DFT results

C7Si4Ti3 (space group R3m, no. 160), -1% (10-10) biaxial strain / DD-r2SCANH / theoretical direct gap E_g,dir: 1.898 eV
Zn2TaN3 (space group Cmc21) / HSE06 hybrid DFT / theoretical direct gap E_g,dir: 3.554 eV
La3CuSnSe7 (space group P63), -4.5% uniaxial strain along [11-20] / HSE06 hybrid DFT / theoretical direct gap E_g,dir: 2.058 eV
Hg2MgTe5Zn2 (space group R3m, no. 160) / DFT (PBEsol) / theoretical direct gap E_g,dir: 0.237 eV
TeZn (space group R3m, no. 160) / HSE06 hybrid DFT / theoretical direct gap E_g,dir: 2.253 eV; vs experiment: TeZn (F-43m): band gap 2.28 eV (298 K)
Sr3Ca3SnS8 (space group R-3m), -1.5% uniaxial strain along [11-20] / HSE06 hybrid DFT / theoretical direct gap E_g,dir: 2.046 eV
SSe3TeZn5 (space group Cm, no. 8), +1% (001) biaxial strain / r2SCAN0 / theoretical direct gap E_g,dir: 2.980 eV
Cd5MgS4Se2 (space group Pmm2, no. 25) / HSE06 hybrid DFT / theoretical direct gap E_g,dir: 2.144 eV